According to LAK on r2SCAN geometries, an O atom (bonded to 2 In, 1 Ga and 1 Zn; 2.74 Å from the defect) at an O vacancy (charge 0; the missing O was bonded to 2 In and 2 Zn; nearest metals In at 1.8 Å, In at 2.2 Å, Zn at 2.5 Å and Zn at 2.6 Å) in reduced-density amorphous InGaZnO4 (ρ = 5.24 g cm⁻³) (remark: such values missed their lab check; a learned potential made the glass) has a NQCC C_Q for ¹⁷O of 3.14 MHz.
At the HSE06 on r2SCAN geometries level, an O atom (bonded to 1 In, 1 Ga and 1 Zn; 2.41 Å from the defect) at an O vacancy holding two H (charge +2; as one H on metal and a hydroxyl; the missing O was bonded to 2 In, 1 Ga and 1 Zn; nearest metals Zn at 2.0 Å, Ga at 2.1 Å, In at 2.5 Å, In at 2.9 Å and Ga at 3.2 Å) in a-In–Ga–Zn–O with cation ratio In:Ga:Zn = 1:2:1 (remark: such values missed their lab check; a learned potential made the glass) shows a NQCC C_Q for ¹⁷O of 5.75 MHz.